First-principles data

low-density a-InGaZnO4 (ρ = 5.24 g/cm³), O atom (bonded to 1 In and 2 Ga; 2.86 Å from the defect) at an O vacancy holding two H (charge +2; as one H on metal and a hydroxyl; the missing O was bonded to 1 In, 1 Ga and 1 Zn; nearest metals Ga at 1.6 Å, Zn at 2.0 Å, Zn at 3.0 Å, In at 3.0 Å and In at 3.6 Å)
functional: r2SCAN
remark: not checked against measurements; a learned potential made the glass; without the cell's charged background, about 0.2 eV higher per unit of positive charge; with the core hole its sign may differ
O 1s binding energy shift in the initial-state approximation, relative to the O mean in the pristine film: 0.14 eV
O 1s binding energy shift in the initial-state approximation, relative to the same atom without the defect: 0.07 eV